Simulation summary

GGA-PBE run on YAlGaN3 in P3m1 finished: conduction-band effective mass = 0.38 m_0
PBE+D3(BJ) run on Pt1 S4 Sn1 in P2/m finished: conduction-band effective mass = 0.48 m_0
GGA-PBE run on ScGaAl2N4 in Cm, -4.5% uniaxial strain along [010] finished: conduction-band effective mass = 0.29 m_0
r²SCAN run on Al4PAs2Sb in Pmm2, +3% biaxial strain in the (001) plane, other dimensions held finished: conduction-band effective mass = 0.27 m_0
GGA-PBEsol run on HfGe2Si3N8 in Pm, -0.8% biaxial strain in the (100) plane finished: conduction-band effective mass = 0.42 m_0
GGA-PBEsol run on Al2 In1 N3 in Cmc2_1, uniaxially strained by -1.5% along [001] finished: conduction-band effective mass = 0.24 m_0
GFN1-xTB (tight binding) run on C6 Ge1 Si5 in P3m1, uniaxially strained by -1.5% along [11-20] finished: conduction-band effective mass = 0.66 m_0
GGA-PBEsol run on Al1 Nb1 O6 Pb2 in P4/mmm (remark: doubtful) finished: conduction-band effective mass = 0.40 m_0
rev-vdW-DF2 run on Ga4 S1 Se3 in P3m1, under +3.6% shear between [11-20] and [0001] finished: conduction-band effective mass = 0.13 m_0
GGA-PBE run on Ca1 O6 Sr1 Ti2 in P4/mmm finished: conduction-band effective mass = 0.57 m_0
GGA-PBEsol run on Mg1 O6 Sn2 Zn1 in R3 finished: conduction-band effective mass = 0.24 m_0
GGA-PBEsol run on Ag6 Cl8 Mg1 in Fm-3m finished: conduction-band effective mass = 0.28 m_0